crystal	system	functional	remark	relative enthalpy at 298 K (vs. separated reactants) [kJ/mol]
product complex of the gas-phase protolysis Ti(N(CH3)2)3Cp + HCl → Ti(N(CH3)2)2CpCl + HN(CH3)2	singlet	ωB97M-V//ωB97X-D3(BJ)	not checked against measurements	-94.8
reactant complex for gas-phase oxidative addition of NH$_{3}$ to Ru(CH$_{2}$CHCHCH$_{2}$)(CO)$_{2}$ to give RuH(CH$_{2}$CHCHCH$_{2}$)(NH$_{2}$)(CO)$_{2}$	singlet	PBE0-D3(BJ)//ωB97X-D3(BJ)	not checked against measurements	-100.0
precursor complex in the gas-phase formation of SiCl$_{2}$(CH$_{2}$CH$_{2}$CH$_{3}$)(OSiF(OSiH$_{3}$)$_{2}$) and HCl from SiCl$_{3}$(CH$_{2}$CH$_{2}$CH$_{3}$) and SiF(OH)(OSiH$_{3}$)$_{2}$	singlet; second reactant: a molecular model of a silanol beside a fluoride; surface modeled: silica	r²SCAN-D4//ωB97X-D3(BJ)	not checked against measurements	-23.1
reactant complex of the gas-phase reaction Si(CH3)3(NHSi(CH3)3) + Si(NH2)4 → Si(CH3)3(NH2) + Si(CH3)3(NHSi(NH2)3)	singlet; second reactant: a molecular model of an amino group; surface modeled: silicon nitride	PW6B95-D3(BJ)//ωB97X-D3(BJ)	not checked against measurements	-26.4